Computed values

Al8P7As (#8) / PBE / direction-averaged hole mass m_h (harmonic mean) 0.310 m0